{"compound": "Y3BiO4Se2", "space_group": "Amm2", "system": "-0.5% biaxial strain in the (010) plane", "method": "r²SCAN", "longest center-to-vertex distance in the Y coordination polyhedron [Å]": 2.250, "out-of-plane strain normal to (010) [%]": 0.268}